Simulation summary

N adsorbed on clean Ir(100), coverage 3.4 nm⁻², surface unit cell of 1.18 nm² | RPBE//r2SCAN+rVV10 (remark: a rebuilt layer, which a real surface needn't reach; r2SCAN+rVV10 missed its lab check on level shifts) | work function 5.29 eV | change in work function from the unmodified surface -0.11 eV